Computed values

InGaAl2P4 [R3m, No. 160], -0.75% equibiaxial strain in (10-10) by PBE+D3 => average volume per atom 22 Å³ per atom
WTiSe4 [P-3m1] by PBE+D3(BJ) => average volume per atom 20 Å³ per atom